Computed values

## Si dangling bond with three Si back-bonds in the near-interface region of Si(001) covered by Al2O3, 0.5 Å into the Si from interface 2, the lower (001) face of Si against Al2O3, total charge 0, reaction: Si• + HCl → Si-Cl + H
r2SCAN+rVV10 results
remark: one path at one site in one model; not checked against measurements
asymptotic reaction energy (separated reactants to separated products): 0.17 eV

## wurtzite AlN in P63mc, Be on Al's site next to S on N's site, charge +1, spin 1/2, about Cs symmetry, nucleus: N with 4 Al at 1.89 to 1.90 Å, 2.89 Å from the atom with the most spin, mean of 2 alike
HSE06 results
¹⁴N principal hyperfine coupling constant (smallest in magnitude): 1.07 MHz
¹⁴N A-tensor eigenvalue of intermediate magnitude: 1.12 MHz
largest-magnitude principal value of the ¹⁴N hyperfine tensor: 8.90 MHz
core-polarization correction to the ¹⁴N Fermi-contact hyperfine coupling: -2.44 MHz

## adsorbate-free Ir(111), band of the umbrella of CH3 bonded to N (mixed with the antisymmetric deformation of CH3 bonded to Si; 2 modes per cell) at the reacting site before the step SiMe3* → SiMe2* + Me* (earlier: SiMe3(NMe2) dissociates at its bond to NMe2), supercell cross-section 1.0 nm²
PBEsol results
remark: such values missed their lab check in r2SCAN+rVV10
harmonic freq. (intensity-weighted avg.): 1372 cm-1

## diamond cubic Si in Fd-3m, C_Si–Sb_Si pair, spin state with total moment 0 μB for defect charge +1 and 1 μB for defect charge 0
DD-r2SCAN results
remark: the pair isn't bound at some charges; such values missed their lab check
vertical defect-to-conduction-band transition energy, initial charge 0: 0.75 eV
vertical luminescence energy for valence-band hole capture, initial defect charge 0: 0.40 eV

## InAs in F-43m, shear plane (111), shear direction [11-2], constant isotropic confining pressure 4 GPa, all other stresses relaxed, stress and strain zeroed after pressurization
r2SCAN results
ΔH_strain at 1.4% shear strain: 0.4 meV per atom
ΔH_strain at 3.5% shear strain: 2.1 meV per atom
ΔH_strain at 7% shear strain: 8.2 meV per atom
ΔH_strain at 10.5% shear strain: 17.6 meV per atom
ΔH_strain at 14% shear strain: 29.8 meV per atom
ΔH_strain at 17.5% shear strain: 44.2 meV per atom

## Re_4 cluster on 1L-MoTe2, lowest-energy structure found, unreacted with the surface
PBEsol results
remark: the same calculation in r2SCAN+rVV10 missed its lab check; an atom lies within the surface; includes the cost of raising sunken adatoms to the surface; rests on an intact structure that is metastable against reacting with the surface
average adatom–adatom binding energy per atom of the cluster, isolated-adatom reference (positive = attractive): -0.26 eV
E_detach (one atom to an isolated adatom): 1.43 eV

## clean Cu2O(111), C atom (bonded to 2 H and 2 C; one of 2 alike) of intact adsorbed Ru(EtCp)2, θ = 0.81 nm⁻²
r2SCAN ΔSCF on r2SCAN+rVV10 geometries results
remark: not checked against measurements; another termination may be more stable; the surface is metastable, as it has a lower form
core-level C 1s binding-energy shift (relative to C bonded to 2 H and 2 C in gaseous Ru(EtCp)2): -0.17 eV
initial-state part of the C 1s shift (relative to C bonded to 2 H and 2 C in gaseous Ru(EtCp)2): 1.18 eV
final-state (screening) part of the C 1s shift (relative to C bonded to 2 H and 2 C in gaseous Ru(EtCp)2): -1.35 eV

## OH⁻-induced splitting of the Si–N bond of the water-solvated silicon nitride cluster Si(NH2)2(OH)-NHSiH3, 2 additional explicit H₂O, etchant at 1 mol L⁻¹, associative reaction path
ωB97M-V/SMD//B3LYP-D4 results
remark: this method missed its lab check
free energy of the pre-reaction complex with respect to the isolated reactants at 25 °C: -4.2 kJ mol⁻¹
free energy of TS1 (Si–O formation with H transfer) relative to the isolated reactants at 25 °C: 56.7 kJ mol⁻¹
free energy of the adduct intermediate relative to the isolated reactants at 25 °C: 16.3 kJ mol⁻¹
ΔG‡ of TS2 (Si–N scission with 2 H transfers, 25 °C) measured from the separated reactants: 51.8 kJ mol⁻¹
product-complex free energy at 25 °C, referenced to the free reactants: -30.6 kJ mol⁻¹